{"compound": "OH-terminated α-cristobalite SiO2(101) with 4.9 single Si-OH groups per nm²", "system": "band of the bend of OH bonded to Sn (mixed with the Si-O stretch of OH bonded to Si; motion of the slab's own bonds; the higher in wavenumber of 2 such; one mode per cell) at the reacting site before the step Sn-O-H* + HfCl4 → Sn-O-HfCl3* + HCl (earlier: SnCl4 binds at O-H and loses Cl as HCl, then H2O replaces the grafted group's Cl with OH, releasing HCl (three times)), 1.6 nm² cell", "method": "r2SCAN+rVV10", "share of the named motion in the band [%]": 38}